Computed values

When GaZr₂ [#140] is calculated with r²SCAN, the density of states within about 0.4 eV of the Fermi level is 0.977 states/eV per atom, the shear modulus (Hill average) is 63.23 GPa, the Young's modulus (Hill average) is 159.6 GPa, the elastic constant C11 is 170.0 GPa, the elastic constant C12 is 78.07 GPa and the elastic constant C13 is 79.39 GPa.
When AlIn₅N₃As₃ [#8] is calculated with GGA-PBEsol, the density of states within about 0.4 eV of the Fermi level is 0.068 states/eV per atom.